Calculated properties

At the r2SCAN level, TaPtAl (F4̄3m, #216) (absolute temperature 300 K) shows a median mean free path of heat-carrying phonons of 160 nm, a median v_g of heat-carrying phonons of 2.3 km/s and a median phonon lifetime (heat-carrying modes) of 68 ps.
At the r²SCAN+rVV10 level, BaSrZnP2 (Cmc21) (at 300 K) shows a median mean free path of heat-carrying phonons of 20 nm, a median v_g of heat-carrying phonons of 2.2 km/s and a median phonon lifetime (heat-carrying modes) of 8.9 ps.
At the r²SCAN+rVV10 level, BiAlS₃ (P2₁/c, #14) (absolute temperature 600 K) shows a median mean free path of heat-carrying phonons of 17 nm, a median v_g of heat-carrying phonons of 1.9 km/s and a median phonon lifetime (heat-carrying modes) of 9.1 ps.
According to r²SCAN+rVV10, ordered BaTe₀.₂Se₀.₈ (Immm, #71) (absolute temperature 600 K) has a median mean free path of heat-carrying phonons of 14 nm, a median v_g of heat-carrying phonons of 1.7 km/s and a median phonon lifetime (heat-carrying modes) of 8.2 ps.
According to r2SCAN, PtGaTaO₆ (P4₂nm, #102) (absolute temperature 600 K) has a median mean free path of heat-carrying phonons of 40 nm, a median v_g of heat-carrying phonons of 3.1 km/s and a median phonon lifetime (heat-carrying modes) of 10 ps.
At the r²SCAN+rVV10 level, BaCaCdSb2 (Cmc21) (at 600 K) shows a median mean free path of heat-carrying phonons of 12 nm, a median v_g of heat-carrying phonons of 1.7 km/s and a median phonon lifetime (heat-carrying modes) of 6.0 ps.
At the r2SCAN level, Ca2TaWN5 (Cmc21) (at 300 K) shows a median mean free path of heat-carrying phonons of 11 nm, a median v_g of heat-carrying phonons of 2.5 km/s and a median phonon lifetime (heat-carrying modes) of 4.6 ps.
At the r²SCAN+U level, BaNiNpO₆ (C2, #5) (absolute temperature 300 K) shows a median mean free path of heat-carrying phonons of 18 nm, a median v_g of heat-carrying phonons of 2.2 km/s and a median phonon lifetime (heat-carrying modes) of 7.9 ps.
At the r2SCAN level, Na₃Ca₂BiO₆ (Fddd, #70) (absolute temperature 300 K) shows a median mean free path of heat-carrying phonons of 44 nm, a median v_g of heat-carrying phonons of 3.2 km/s and a median phonon lifetime (heat-carrying modes) of 13 ps.
At the r2SCAN level, BaGa(BO₃)F₂ (P6₃/m, #176) (absolute temperature 300 K) shows a median mean free path of heat-carrying phonons of 16 nm, a median v_g of heat-carrying phonons of 2.5 km/s and a median phonon lifetime (heat-carrying modes) of 5.7 ps.
According to r²SCAN+U, V(SeO3)2 (P21/c) (at 600 K) has a median mean free path of heat-carrying phonons of 10 nm, a median v_g of heat-carrying phonons of 2.4 km/s and a median phonon lifetime (heat-carrying modes) of 4.0 ps.
At the r2SCAN level, NaTm(SO₄)₂ (P2₁/m, #11) (absolute temperature 300 K) shows a median mean free path of heat-carrying phonons of 11 nm, a median v_g of heat-carrying phonons of 2.2 km/s and a median phonon lifetime (heat-carrying modes) of 4.4 ps.
According to r2SCAN, alpha-moly disilicide (absolute temperature 600 K) has a median mean free path of heat-carrying phonons of 21 nm, a median v_g of heat-carrying phonons of 4.0 km/s and a median phonon lifetime (heat-carrying modes) of 5.2 ps.
At the r2SCAN level, RhPTe (Pbca, #61) (absolute temperature 300 K) shows a median mean free path of heat-carrying phonons of 110 nm, a median v_g of heat-carrying phonons of 2.9 km/s and a median phonon lifetime (heat-carrying modes) of 38 ps.
According to r²SCAN+rVV10, CaZn₂Sb₂ (P3̄m1, #164) (absolute temperature 300 K) has a median mean free path of heat-carrying phonons of 29 nm, a median v_g of heat-carrying phonons of 2.1 km/s and a median phonon lifetime (heat-carrying modes) of 12 ps.
According to r2SCAN, Nd2AlO3N (I4mm) (at 600 K) has a median mean free path of heat-carrying phonons of 11 nm, a median v_g of heat-carrying phonons of 3.6 km/s and a median phonon lifetime (heat-carrying modes) of 3.1 ps.